Computed values

Compound & System & Functional & Remark & Effective coordination number averaged over Sr sites & Mean strontium bond length ⟨d⟩ [angstrom] & Average net Bader charge per Sr atom [e] & d_min(Sr–V_O) [angstrom] & Mean change in the vectors of bonds distant from the dopant sites [angstrom] \\
\hline
free-standing Hf0.5Zr0.5O2 slab (parent phase: tetragonal P42/nmc, orientation: (101), cation layers: 6) & indexed on a 3.6 × 3.6 × 5.2 Å cell, Hf and Zr in alternate planes, bare, doped with 1 Sr for Hf and 1 O vacancy per 45 Å² cell, dopants in the outermost cation layer & r²SCAN+rVV10 & not checked against measurements; the doped film is only metastable & 7.0 & 2.513 & 1.63 & 4.09 & 0.09 \\
slab model of the orthorhombic Pca21 ZrO2 (100) surface (free-standing, 6 cation layers) & polar axis along c, 1×2 supercell, clean surfaces, 1 Sr substituting for Zr in the outermost cation layer, 1 O vacancy, both per 51 Å² supercell & r²SCAN+rVV10 & not checked against measurements & 4.6 & 2.501 & 1.64 & 2.38 & 0.06 \\